Computed values

* amorphous In-Ga-Zn oxide (In:Ga:Zn = 4:1:1), O atom (of a hydroxyl; neighbours In at 2.28 Å (which has 6 O), In at 2.41 Å (6 O), In at 2.48 Å (6 O); H at 0.965 Å; 0.97 Å from the defect) at interstitial H (charge +1; as a hydroxyl; nearest metals In at 2.7 Å, Zn at 2.7 Å, Zn at 2.8 Å, In at 2.8 Å and In at 2.9 Å), 1 eV broadening, energy scale calibrated to ZnO's measured peak: r2SCAN with a full core hole (remark: not checked against measurements; a learned potential made the glass) O K-edge σ_abs at peak 1 of 3 1.24 Mb, maximum cross-section σ_max of O K-edge absorption peak 2 of 3 1.20 Mb, O K-edge absorption cross section at the 3rd of 3 peaks 0.44 Mb
* clean, distorted cubic TaN(100) surface, surface Ta atom (bonded to 5 N, and to Cl of the adsorbate; 0.6 Å below the adsorbate-free surface's top heavy atom; one of 4 alike) beside reacted SnCl4 (split into Cl2Sn (on Ta) and 2 × Cl (on Ta)), adsorption density 0.65 nm⁻²: PBEsol ΔSCF on r2SCAN+rVV10 geometries (remark: its lab check passed, but had no case like this; the thin slab distorts; the surface is metastable, as it has a lower form; the slab is probably too thin, so it may be 0.4 eV off; other products may be lower) XPS chemical shift of Ta 4f7/2 from the substrate component -0.03 eV
* 1T-HfS₂ in P3̄m1, no. 164, carbon-for-hafnium substitution (CHf): r2SCAN+rVV10 with HSE06 band edges (−2/0) level relative to the valence band maximum 1.53 eV, (−2/0) level's depth below the conduction band minimum 0.33 eV
* HfO₂ on Si(001) with an interfacial SiO₂ layer, Si atom (bonded to 3 O at 1.62 to 1.69 Å and 1 Si at 2.38 Å; 1.3 Å from the defect's centre; 1.1 Å into the amorphous SiO2 from the SiO2/HfO2 interface nearest the channel's upper face) at an O vacancy (charge 0; 2.1 Å into the amorphous SiO2 from the SiO2/HfO2 interface nearest the channel's upper face) in a stack: HSE06 ΔSCF (remark: atoms' shifts narrowly missed their lab check; one small model of the interface; the frozen core made Si's shifts 12% too large in test molecules; includes this model's interface dipole) ΔBE(Si 2p) vs. the interior mean of defect-free Si 3.00 eV
* a-In–Ga–Zn–O with cation ratio In:Ga:Zn = 3:2:1, Ga atom (bonded to 5 O; 3.46 Å from the defect) at interstitial H (charge +1; as a hydroxyl; nearest metals In at 2.6 Å, In at 2.7 Å, In at 2.7 Å, Ga at 2.8 Å and In at 3.0 Å): LAK on r2SCAN geometries (remark: such values missed their lab check; a learned potential made the glass) ⁷¹Ga NMR quadrupolar coupling parameter C_Q 19.3 MHz
* cristobalite-like GeSe₂ in I4̄2d, no. 122, palladium-for-germanium substitution (PdGe), dopant-favourable growth limit, (Δμ_Pd, Δμ_Ge) = (-0.69, -0.63) eV with respect to the elements: r2SCAN+rVV10 with HSE06 band edges (remark: an unsure finite-size correction; not checked against measurements) formation energy at the VBM for charge state -4 9.31 eV
* HfSiO4 in I41/amd, Cu on Hf's site, charge -1, spin 1, about C2v symmetry, nucleus: Hf with 8 O at 2.12 to 2.29 Å, 3.45 Å from the atom with the most spin, mean of 2 alike: PBEsol on HSE06 geometries net unpaired spin inside the atomic Voronoi polyhedron 0.001 electrons
* gas-phase dissociation WCl4(OiPr)2⁻ → WCl3(OiPr)2⁻ + Cl: ωB97M-V//ωB97X-D3(BJ) (remark: not checked against measurements; far from the other functionals) dissociation energy at 0 K 3.60 eV
* Ga₂O₃ (amorphous), O atom (of a hydroxyl; neighbours Ga at 1.88 Å (which has 4 O), Ga at 1.96 Å (6 O); H at 0.978 Å; 0.98 Å from the defect) at interstitial H (charge +1; as a hydroxyl; nearest metals Ga at 2.4 Å, Ga at 2.5 Å, Ga at 2.5 Å, Ga at 2.6 Å and Ga at 3.0 Å), 1 eV broadening applied, energy calibrant: measured ZnO peak: LAK with a full core hole on r2SCAN geometries (remark: such values missed their lab check; a learned potential made the glass) E_onset (O K-edge, σ = 0.25 Mb) 534.47 eV, centroid energy of the O K-edge absorption spectrum between 528 and 548 eV 539.86 eV, energy position of peak 1 of 2 in the O K-edge X-ray absorption near-edge structure 536.7 eV, position of the 2nd of 2 oxygen K-edge absorption peaks 540.8 eV
* HCO adsorbed on the Ir(111) surface precovered with 7.8 × 10^14 Cl atoms/cm², surface cell area 1.03 nm²: RPBE//rev-vdW-DF2 (remark: the same calculation in rev-vdW-DF2 missed its lab check on clean surfaces; the layer rearranges into a higher form than its reference, and a lower one may exist; the search may have missed a lower arrangement of the layer) formation energy taking CH₄(g), H₂O(g) and H₂(g) as reference states 2.68 eV, change in adsorbate binding energy from the clean surface (positive = weakened, negative = strengthened) 0.89 eV
* Si₃H₈* → SiH₃SiHSiH₃* + H* step on a CoSi(100) slab with Co/Si termination and 1.3 iPr-amd per nm² already adsorbed, 1.56 nm² cell, iPr-amd: N,N'-diisopropylacetamidinate: r2SCAN+rVV10//rev-vdW-DF2 (remark: the same calculation in rev-vdW-DF2 missed its lab check on clean surfaces' barriers; an adsorbate has partly split; an adsorbed state may be short-lived; it may split as it lands; the slab's lower magnetic state isn't used) ETS − EIS, with the adsorbed reactant as initial state 0.25 eV
* perovskite cell of 8 BaZrO₃ units with 2 of its zirconium atoms replaced by tin, one quasi-random cell, stress-free, space group Cmcm, pseudocubic axes a ≤ b ≤ c, single domain at 0 K and fixed strain: DFT (LDA) (remark: the same calculation in r2SCAN+rVV10 missed its lab check) mean static dielectric constant ε0 36.8, static εr (E ∥ a) 35.1, static dielectric constant along b 35.1, total (ionic + electronic) dielectric constant in the c direction 40.2